Simulation summary

Calculations on rhombohedral ordered GaP0.4As0.2Sb0.4 in R3m, #160 with PBEsol (remark: without LO-TO splitting) yield a highest Γ-point phonon frequency of 351 cm⁻¹. Calculations on tetragonal sodium hydrogen sulfide (NaHS) in I4/m, #87 (ε_biax = +2.4% in the (001) plane, all other strains zero) with HSE06 yield a calculated minimum vertical band gap of 3.862 eV. With PBEsol, we obtain for triclinic ordered Ba2Sn0.5Ge0.5Se0.5S3.5 in P1, #1 a formation energy from the elements of -1.48 eV atom⁻¹. With PBEsol, we obtain for tetragonal TaTi2Ru3 in P4/mmm, #123 (remark: without LO-TO splitting) a highest Γ-point phonon frequency of 313 cm⁻¹.